amorphous Si3N4 with 4.3 NH2 and 4.3 NH per nm², F atom (bonded to Si of the surface) of reacted MoF6 (split into F5Mo (on N) and F (on Si)), coverage 0.86 per nm² by PBEsol ΔSCF on r2SCAN+rVV10 geometries (remark: not checked against measurements; one small patch, and a learned potential made the glass; the surface is metastable, as it has a lower form; other products may be lower) => F 1s binding energy shift relative to F bonded to Mo in gas-phase MoF6 -2.91 eV
amorphous Al2O3 with 7.2×10¹⁴ OH/cm², reaction MoCl5 → MoCl4* + Cl* at a full inhibitor layer of ethanol (bound by EtOH + OH* → C2H5O* + H2O; 5.4 per nm²), less one molecule per cell,, 1.11 nm² cell by optB88-vdW//r2SCAN+rVV10 (remark: not checked against measurements; a surface atom is drawn up, over an unknown barrier; one patch of a glass that a learned potential made; the slab has a lower form) => ΔE_r for forming the adsorbed products from the non-interacting reactants -0.22 eV
AlMe2Cl adsorbed on chlorinated monoclinic HfO2(-111), with 2.3 terminal Cl and 6.9 bridging Cl per nm², coverage 0.76 per nm², intact by RPA+rSE@PBEsol//r2SCAN+rVV10 (remark: not checked against measurements; counts from the monomer, though the vapour can be largely dimers) => adsorption energy, defined as E(adsorbate/surface) − E(surface) − E(free adsorbate) -0.78 eV
AbA-BcB-AbA-BcB-stacked 4-layer MoSe2, sites lettered from the bottom, anions in capitals by rev-vdW-DF2 (remark: not checked against measurements) => valence band maximum with respect to the top-surface vacuum level -5.262 eV, conduction-band minimum (CBM) measured from the upper-surface vacuum level -4.316 eV
MoO2(HBr)(NH)* → MoO2(NH)* + HBr* on the Mo/N-terminated β-Mo2N(001) surface by harmonic transition-state theory on rev-vdW-DF2 (remark: this method missed its lab check on barriers; only an estimate, as no saddle converged) => log10 of the forward rate constant in s⁻¹ at 200 °C 7.3, log10 of the forward rate constant in s⁻¹ at 300 °C 8.3, log10 of the forward rate constant in s⁻¹ at 400 °C 9.0, lg(k_rev/s⁻¹) at 300 °C, site-normalised, unit coverages 6.3
[Pd(OH)5(H2O)]− in water, octahedral, singlet by B3LYP-D4/C-PCM with no outer waters => distance from the most positive H to its bonded O atom 0.975 angstrom, E_ZPE 238.4 kJ/mol, palladium coordination number (CN) 6
non-polar orthorhombic (Pbcn) Hf0.5Zr0.5O2 with Lu on 6.25% of the cation sites and Ta on 6.25% of the cation sites, stress-free, one quasi-random Hf14Zr14Lu2Ta2O64 cell by PBEsol (remark: not checked against measurements) => shortest lattice parameter of the pseudocubic cell 4.942 angstrom, intermediate pseudo-cubic cell parameter 5.204 angstrom, long-axis lattice parameter of the pseudocubic cell 5.709 angstrom
amorphous 1:3:2 indium-gallium-zinc oxide, Ga atom (with a share of the trapped electrons; neighbours O at 1.82, 1.86 and 1.90 Å; nearest metal In at 2.60 Å; 3.54 Å from the defect) at an O vacancy holding one H (charge -1; as H on metal; the missing O was bonded to 1 In, 1 Ga and 1 Zn; nearest metals Zn at 1.8 Å, In at 2.3 Å, Ga at 2.8 Å, Zn at 3.2 Å and Ga at 3.5 Å) by HSE06 on r2SCAN geometries (remark: such values missed their lab check; a learned potential made the glass; metals trap two of the electrons, and in HSE06 such forms are almost never as stable as charge +1; includes a lasting rearrangement of the glass; the sign means little, as η is near 1) => nuclear quadrupole coupling constant C_Q of ⁷¹Ga 13.3 MHz, η (EFG) 0.96
nitrogen-on-oxygen substitutional defect in amorphous indium-gallium-zinc oxide (In:Ga:Zn molar ratio of 1:4:1), at an O site originally bonded to Ga at 1.83 Å, Ga at 1.87 Å, In at 2.25 Å by HSE06 (relaxed in HSE06) (remark: a learned potential made the glass; not checked against measurements, and a related check on crystals missed; one site in one model) => ΔE_rxn of O vacancy filling (½N2 reference, charge 0 → -1, E_F = E_C, negative when favored) -0.31 eV, ΔE_rxn of O vacancy filling (½N2 reference, charge +2 → -1, E_F = E_C, negative when favored) -1.23 eV
splitting of surface-bound N2H4 into 2 surface-bound NH2 fragments on the (0001) face of ruthenium already carrying 5.9 NH per square nanometer, 1.02 nm² cell by rev-vdW-DF2 (remark: this method missed its lab check on clean surfaces' barriers) => E_a from the adsorbed reactant 0.30 eV, E_TS(covered) − E_TS(clean), both relative to the gas phase 0.43 eV
peroxide center from intrinsic hole trapping (q = +2) in low-density amorphous InGaZnO4 at 5.53 g/cc, on atoms within a few Å of an O site at the top of the valence band, originally bonded to Zn at 1.89 Å, Zn at 1.91 Å, In at 2.13 Å, Fermi level at the conduction band minimum, against the perfect film by DD-PBE0 (remark: a learned potential made the glass; not checked against measurements, and a related check on crystals missed; one site in one model) => ΔE_f (charge +2) 4.55 eV
the gas-phase dissociation GaOI⁺ → GaI⁺ + O by ωB97M-V//ωB97X-D3(BJ) (remark: not checked against measurements) => dissociation energy (T = 0 K) 2.61 eV